Compound & Symmetry & System & Method & Remark & Result \\
\hline
In-Ga-Zn oxide (amorphous, 2:3:1 metal atomic ratio) & - & O atom (bonded to 2 In and 1 Ga; 1.74 Å from the defect) at interstitial H (charge -1; as a hydroxyl; nearest metals In at 2.6 Å, Ga at 2.6 Å, In at 2.7 Å, Ga at 2.8 Å and In at 2.8 Å) & HSE06 on r²SCAN geometries & such values missed their lab check; a learned potential made the glass; metals trap two of the electrons, and in HSE06 such forms are almost never as stable as charge +1; includes a lasting rearrangement of the glass & quadrupole coupling C_Q of ¹⁷O 3.88 MHz \\
clean c-TaN(100) with a distorted structure & - & C atom (bonded to 3 H and Ga, and to Ta of the surface; one of 2 alike) of intact adsorbed GaMe3, surface coverage 0.65 nm⁻² & r²SCAN ΔSCF on r²SCAN+rVV10 geometries & its lab check passed, but had no case like this; the thin slab distorts; the surface is metastable, as it has a lower form; the slab is probably too thin, so it may be 0.4 eV off & core-level C 1s binding energy (from the Fermi level, calibrated to one measured line) 284.81 eV \\
Cl/O/W(110) (14.2 Cl nm⁻² adsorbed after ½ ML O in threefold hollows with 2×1 order) & - & reaction Cl(g) → Cl(surface), lateral cell area of 1.13 nm² & rev-vdW-DF2//r²SCAN+rVV10 & r2SCAN+rVV10 missed its lab check; a rebuilt layer, which a real surface needn't reach & mean reaction energy (from zero up to this coverage) -2.82 eV \\
monoclinic zirconia & - & Mg–Ti complex (Mg(Zr)–Ti(Zr)), most stable geometry for each charge state & r²SCAN & the pair may not be bound; not checked against measurements & relaxation volume (charge -3, Fermi level at the valence band top) 1.3 Å³; relaxation volume (charge -3, Fermi level at the conduction band bottom) 1.0 Å³ \\
NiSi2 & Fm-3m & Re on Si's site, rich limits set by the pure elements or spontaneous vacancies, ignoring other compounds & optB86b-vdW on r²SCAN geometries & not checked against measurements & solution energy (Ni-rich, Re from bulk Re) 0.90 eV; solution energy (Si-rich, Re from bulk Re) 1.40 eV \\
wurtzite AlN & P63mc & B on Al's site next to S on N's site, charge 0, spin 1/2, about Cs symmetry, nucleus: Al with 4 N at 1.90 to 1.93 Å, 3.12 Å from the atom with the most spin, mean of 2 alike & HSE06 & this charge is never the stable one & net spin on the atom (in its Voronoi cell) 0.016 electrons; net s spin on the atom (in its PAW sphere) 0.003 electrons; net p spin on the atom (in its PAW sphere) 0.004 electrons; net d spin on the atom (in its PAW sphere) 0.002 electrons \\
H interstitial in amorphous In-W-O (In:W = 5:1) & - & 165-atom supercell, sample 5, E_F at the CBM, referenced to ½H2 & r²SCAN & a learned potential made the glass; the activation energy is too high, to judge by measurements on In-Ga-Zn oxides & lowest formation energy plus long-range migration barrier (charge +1) 0.20 eV \\
H-Ge(111) surface with each top Ge atom singly terminated & - & etch step (*Ge)Ge(OH)3 + H2O(g) → *GeH + Ge(OH)4(g) (H2O breaking the last Ge-Ge back bond), periodic slab with a lateral area of 1.25 nm² & r²SCAN+rVV10 & not checked against measurements & adsorption energy before reaction (negative if bound) -0.53 eV; reaction energy (from the separated reactants to the separated products) 0.38 eV; reaction energy (from the separated reactants to the adsorbed products, before desorption) 0.10 eV; desorption energy of the gaseous product 0.29 eV \\
reaction MoH2Cp2(g) + 7/2 N2H4(g) → MoN(s) + 2 C2H2(g) + 6 HCN(g) + 8 H2(g) & - & - & optB88-vdW//rev-vdW-DF2 & this method missed its lab check, putting depositions too far uphill & electronic reaction energy 8.70 eV; reaction free energy with each gas at 1 bar (200 °C) -1.32 eV; reaction free energy with each gas at 1 bar (300 °C) -2.96 eV; reaction free energy with each gas at 1 bar (400 °C) -4.62 eV \\
NH3 on Ru(10-15) with 2.4 Me-amd nm⁻² preadsorbed & - & 1.69 nm² cell, Me-amd: N,N'-dimethylacetamidinate & r²SCAN+rVV10//rev-vdW-DF2 & the same calculation in rev-vdW-DF2 missed its lab check on clean surfaces; the clean surface's cell may differ in width & change in adsorption energy from the clean surface (positive if weaker) 0.45 eV \\
hydroxylated α-Al2O3(0001) (15.3 bridging OH/nm²) & - & N atom (in a molecule with no bond to the surface; bonded to H and 2 Si; donating an H bond to O) of intact adsorbed SiMe3(NHSiMe3), surface coverage 0.73 nm⁻² & r²SCAN on r²SCAN+rVV10 geometries & - & Bader charge of N (ground state) -2.03 e; Bader charge of N (with the core hole, counting its charge) -1.58 e; adsorbate's gain of Bader electrons with the core hole (which overstates the charge transfer) 0.07 \\
gallium antimonide (GaSb) & F-43m, #216 & shear plane (111), shear direction [-1-12], remaining stresses zero & r²SCAN & - & lowest phonon frequency (over a small supercell's wavevectors without the translations, negative if imaginary, at 24.5% shear strain) -0.34 THz \\
NiCl2 adsorbed on Al/Ni-terminated NiAl(110) precovered with 3.2 CH3CH(CH2)CH3 per nm² & - & 0.94 nm² cell & RPBE//rev-vdW-DF2 & the same calculation in rev-vdW-DF2 missed its lab check on clean surfaces; it may split as it lands & adsorption energy (negative if bound) -1.29 eV; change in adsorption energy from the clean surface (positive if weaker) 0.71 eV \\
bare monoclinic HfO2(-111) & - & one impact of a neutral 25 eV Br atom, incident along the normal, aimed at a point 0.1 Å from the highest Hf atom, on a line that passes 1.69 Å from O at the top and 0.10 Å from Hf 0.9 Å below the top, slab at 0 K, at the moment of the greatest force on the projectile & r²SCAN molecular dynamics & the total energy wasn't well conserved; one trajectory, not a mean & kinetic energy of the projectile 1.70 eV \\
non-crystalline In-Ga oxide of metal composition In:Ga = 2:1 & - & O atom (bonded to 2 In and 1 Ga; 3.24 Å from the defect) at an O vacancy (charge +2; the missing O was bonded to 1 In and 2 Ga; nearest metals Ga at 2.1 Å, Ga at 2.2 Å, In at 2.3 Å, Ga at 3.2 Å and In at 3.5 Å) & LAK on r²SCAN geometries & such values missed their lab check; a learned potential made the glass & quadrupole coupling C_Q of ¹⁷O 4.66 MHz \\
HZO (HfZrO4) & Pc, #7 & Ga–La complex (Ga(Hf)–La(Zr)), polar orthorhombic phase, Hf and Zr in alternate (001) planes, charge -2, atom: O with 1 Ga at 1.88 Å, 1 Zr at 2.05 Å and 1 La at 2.27 Å, 1.9 Å from the defect & r²SCAN & - & Bader charge of O (ground state) -1.31 e; change in the Bader charge of O (from the perfect crystal) 0.01 e \\
bare wurtzite ZnO(10-10) & - & band of the Zn-O stretch of O bonded to Mo and Zn (mixed with the Zn-O stretch of O bonded to Mo and three Zn; one mode per cell) at the reacting site after the step MoO2Cl2 → MoO2Cl* + Cl*, 1.3 nm² cell & r²SCAN+rVV10 & such values missed their lab check in r2SCAN+rVV10; the product may have lower forms & harmonic wavenumber 459 cm-1 \\
cristobalite-like germanium diselenide & I-42d, #122 & Co incorporated on the Ge sublattice (Co(Ge)) & r²SCAN+rVV10 with HSE06 band edges & less sure for a partly filled d or f shell; this method missed its lab check & transition level above valence band (+1/0) 0.23 eV; transition level below conduction band (+1/0) 2.15 eV; transition level above valence band (0/-1) 0.81 eV; transition level below conduction band (0/-1) 1.56 eV; transition level above valence band (-1/-2) 1.50 eV; transition level below conduction band (-1/-2) 0.87 eV \\
non-crystalline Ga-Zn oxide of metal composition Ga:Zn = 1:5 & - & O atom (bonded to 2 Ga and 1 Zn; 2.87 Å from the defect) at an O vacancy (charge +2; the missing O was bonded to 1 Ga and 2 Zn; nearest metals Zn at 2.2 Å, Zn at 2.3 Å, Ga at 2.7 Å, Ga at 3.1 Å and Zn at 3.3 Å) & r²SCAN & not checked against measurements; a learned potential made the glass; includes a lasting rearrangement of the glass; without the cell's charged background, about 0.2 eV higher per unit of positive charge; with the core hole its sign may differ & initial-state O 1s binding-energy shift (relative to its element's mean in the defect-free film) 0.07 eV; initial-state O 1s binding-energy shift (relative to the same atom without the defect) -0.15 eV \\
IGZO (InGaZnO4) & - & O recoil, layered Ga/Zn-ordered structure (b < a < c), PKA bonded to 2 Ga and 2 Zn, 182-atom supercell at 0 K, recoil along [1 -0.3 -0.75], 42° from aiming at a bonded neighbour, passing 0.3 Å from the O atom 2.6 Å ahead & r²SCAN molecular dynamics & this method missed its lab check in oxides; may be off, as a trajectory didn't conserve energy well; may depend on the k-points and the cell's size; from the kinematics of one head-on collision with a free atom & minimum Xe ion energy to give the threshold recoil (for any lasting damage) 61.2 eV; minimum electron energy to give the threshold recoil (for any lasting damage) 151 keV \\
bare Si(111), with adatoms and rest atoms (2×2) & - & C atom (in C5H7O2; bonded to 3 H and C; one of 2 alike) of reacted acetylacetone (enol) (split into C5H7O2 (on Si) and H (on Si)), coverage 0.65 per nm² & r²SCAN ΔSCF on r²SCAN+rVV10 geometries & the real surface's full reconstruction is left out; other products may be lower; less sure, as electrons probably drifted into a level that the hole pulls down & core-level C 1s binding energy (from the vacuum level of the adsorbate-free surface, calibrated to one measured line) 290.19 eV \\
the reaction Ir(MeCp)(cod)* → Ir(cyclo[C(CH2)CHCHCHCH])(cod)* + H* on Ir(111) precovered with 5.0 O per nm² & - & 1.61 nm² cell, cod: 1,5-cyclooctadiene & rev-vdW-DF2 & - & C-H distance in the transition state (breaking bond) 1.47 Å; magnitude of the transition state's imaginary frequency (rigid slab) 834 cm-1; net Bader charge on the adsorbate in the transition state 0.42 e; zero-point correction to the forward barrier -0.12 eV \\
anatase titanium dioxide & - & vanadium incorporated on the Ti sublattice, charge 0, spin 1/2, about Cs symmetry, nucleus: O with 1 V at 1.87 Å and 2 Ti at 1.97 to 1.98 Å, 1.87 Å from the atom with the most spin & r²SCAN on HSE06 geometries & - & quadrupole coupling eQVzz/h of ¹⁷O 0.68 MHz; net spin on the atom (in its Voronoi cell) -0.007 electrons \\
a bilayer of WSSe (Se-W-S from the bottom) on WSSe (S-W-Se from the bottom) in AbA BcB stacking & - & at -2% biaxial strain, sites lettered from the bottom, anions in capitals & HSE06 on r²SCAN+rVV10 geometries & not checked against measurements & calculated band gap 2.05 eV \\